crystal	space group	case	functional	remark	result
the reaction CF2O* → CFO* + F* on Ru(0001)	-	-	rev-vdW-DF2	-	C-F distance in the transition state (breaking bond) 1.50 Å; magnitude of the transition state's imaginary frequency (rigid slab) 50 cm-1; net Bader charge on the adsorbate in the transition state -0.85 e; zero-point correction to the forward barrier -0.02 eV
Al[CH$_{3}$CH(CH$_{2}$)CH$_{3}$]2Br adsorbate on the Al-terminated Al$_{3}$Ti(110) slab	-	-	rev-vdW-DF2	this method missed its lab check; some starts fell apart, so it may be short-lived	adsorption energy (negative if bound) -1.41 eV; formation energy (against Al(s), HBr(g), CH4(g) and H2(g)) 2.59 eV
bare Si(100), with buckled dimers (p(2×2)) versus amorphous Si3N4 with 4.3 NH2 and 4.3 NH per nm²	-	initial uptake of PCl3 with no inhibitor, precursor pressure of 10 Pa	transition-state theory on r2SCAN+rVV10 (no better than guessing on published processes)	this method missed its lab check on sticking probabilities; first steps on ideal surfaces, not a film's selectivity; one patch of a glass that a learned potential made; the slab has a lower form; this approach missed its lab check on selectivity; uptake on bare Si may be too high	log10 of the uptake rate on bare Si over that on Si3N4 (400 °C) 1.4; log10 of the uptake rate on bare Si over that on Si3N4 (500 °C) 1.8; log10 of the uptake rate on bare Si over that on Si3N4 (600 °C) 2.0
amorphous In-Ga-Zn oxide (In:Ga:Zn = 5:1:6)	-	O atom (bonded to 2 In and 2 Zn; 2.40 Å from the defect) at an O vacancy holding two H (charge 0; as two H on metals; the missing O was bonded to 1 In, 1 Ga and 1 Zn; nearest metals Zn at 1.9 Å, Ga at 1.9 Å, In at 2.3 Å, Zn at 3.4 Å and Zn at 3.5 Å)	r2SCAN	not checked against measurements; a learned potential made the glass; with the core hole its sign may differ	initial-state O 1s binding-energy shift (relative to its element's mean in the defect-free film) -0.43 eV; initial-state O 1s binding-energy shift (relative to the same atom without the defect) 0.06 eV
interstitially incorporated V in amorphous W$_{2}$N	-	largest interstitial voids as initial sites, relaxed, arithmetic mean over sites	PBEsol on r2SCAN geometries	not checked against measurements; a learned potential made the glass; the glass settled further at some sites	solution energy (against bulk V) -0.97 eV
hexagonal WRh$_{3}$	P6$_{3}$/mmc, #194	-	RPBE	not checked against measurements	ballistic conductance per area (across the (0001) plane) 0.757 ×10¹⁵ S/m²; ballistic conductance per area (across the (10-10) plane) 0.626 ×10¹⁵ S/m²; ballistic conductance per area (across the (11-20) plane) 0.619 ×10¹⁵ S/m²; ballistic conductance per area (across the (10-11) plane) 0.770 ×10¹⁵ S/m²; ballistic conductance per area (mean over all planes) 0.718 ×10¹⁵ S/m²
ZrCp(NMe2)3 adsorbed on bare monoclinic ZrO2(-111)	-	non-dissociative adsorption, θ = 0.75 nm⁻²	r2SCAN+rVV10	not checked against measurements	adsorption energy (negative if bound) -2.75 eV
a-SiO$_{2}$ slab with 4.1 surface OH per nm²	-	reaction Ru(C6H6)(chd) → Ru(C6H6)* + chd (Ru(C6H6)(chd) = (benzene)(1,3-cyclohexadiene)ruthenium) at a full inhibitor layer of bis(dimethylamino)dimethylsilane (bound by SiMe2(NMe2)2 + H* → SiC4H12N* + C2H7N; 2.1 per nm²), A = 1.45 nm² per cell	ωB97M-V//r2SCAN+rVV10	not checked against measurements; includes a rearrangement of the surface; one patch of a glass that a learned potential made; the slab has a lower form	reaction energy (from the separated reactants to the separated products) 3.31 eV
InGaZnO$_{4}$ in a low-density amorphous state at 5.53 g/cm³	-	In atom (neighbours O at 2.06, 2.08, 2.18 and 2.25 Å; nearest metal In at 3.05 Å; 1.88 Å from the defect) at an O vacancy (charge +1; the missing O was bonded to 2 In and 1 Ga; nearest metals In at 1.9 Å, In at 2.2 Å, Ga at 2.9 Å, Ga at 3.2 Å and Zn at 3.2 Å)	HSE06 on r2SCAN geometries	not checked against measurements; a learned potential made the glass; this method's Ga and In couplings were 30 to 70% too small in two measured radicals; the isotropic part lacks core polarization; this form is never the stable one in HSE06	isotropic ¹¹⁵In hyperfine coupling 1690 MHz; principal ¹¹⁵In hyperfine value (smallest in size) 1613 MHz; principal ¹¹⁵In hyperfine value (middle in size) 1618 MHz; principal ¹¹⁵In hyperfine value (largest in size) 1838 MHz
gas-phase dissociation AlMe(OSiMe3) → AlMe + OSiMe3	-	-	r2SCAN-D4//ωB97X-D3(BJ)	not checked against measurements	bond dissociation energy at 0 K 4.35 eV
SiH3(NEt2) adsorbed on hydroxylated anatase TiO2(001), with 4.7 terminal OH per nm²	-	non-dissociative adsorption, θ = 0.78 nm⁻²	r2SCAN+rVV10	not checked against measurements; the real surface's reconstruction is left out; at best metastable, as a reacted form is lower in r2SCAN+rVV10	adsorption energy (negative if bound) -0.94 eV
amorphous In-Ga-Zn-O (In:Ga:Zn = 4:1:1)	-	In atom (bonded to 6 O; 3.88 Å from the defect) at an O vacancy (charge +2; the missing O was bonded to 4 In; nearest metals In at 2.3 Å, In at 2.3 Å, In at 2.5 Å, In at 2.6 Å and Ga at 3.7 Å)	HSE06 on r2SCAN geometries	such values missed their lab check, which had only other elements; a learned potential made the glass	quadrupole coupling C_Q of ¹¹⁵In 284 MHz
Al on Hf's site in a stack of monoclinic HfO2(010) between TiN(001) electrodes	-	5.7 Å from the electrode's outer plane at interface 1, in the monoclinic HfO2, at a site bonded to 6 O, 9.4×10¹³ per cm²	HSE06	one site in one model; includes another atom's leaving its site	number of Bader electrons that the electrode gains from the defect -0.52; length of the Al atom's shortest bond, to O 1.82 Å; Bader charge of the Al atom 2.58 e
NiSi$_{2}$ thermal ALD (Ni(Me-amd)2/purge/SiH$_{4}$/purge) on the Si-terminated (111) surface of NiSi$_{2}$	-	doses: 10 Pa for 2 s then 100 Pa for 10 s, with 5 s purges, Me-amd: N,N'-dimethylacetamidinate	a mean-field microkinetic model on optB88-vdW//rev-vdW-DF2 (worse than guessing on published processes)	this model missed its lab check; growth from the precursor alone may be false; the precursor already loosens a ligand as it lands; the model has no sink for the precursor's carbon, so any that stays limits growth; saturation is unsure, as dense layers rebuild the surface; no growth of NiSi2, with solid C favoured; that may be false, as this functional puts deposition too far uphill; not yet steady	net Ni growth per cycle (200 °C) 0.087 atoms/nm²; net Si growth per cycle (200 °C) 0.043 atoms/nm²
reaction Co(iPr-amd)* → Co(CH3CH(CH3)NC(CH2)NCH(CH3)CH3)* + H* on Si-terminated CoSi2(111)	-	iPr-amd: N,N'-diisopropylacetamidinate	harmonic transition-state theory on rev-vdW-DF2	this method missed its lab check on barriers	log10 of the forward rate constant in s⁻¹ (200 °C) -2.2; log10 of the forward rate constant in s⁻¹ (300 °C) 0.4; log10 of the forward rate constant in s⁻¹ (400 °C) 2.3; log10 of the backward rate constant in s⁻¹ (300 °C, per site at unit coverages) 5.7
diamond cubic Si	-	sulfur–nitrogen defect pair ($\mathrm{S_{Si}}$–$\mathrm{N_{i}}$), overall spin moment 0 μB when the defect charge is +1, 1 μB when it is 0	DD-r2SCAN	depends on the cell's size; such barriers missed their lab check, and real ones can be far lower	Marcus capture barrier (electron capture at charge +1) 0.04 eV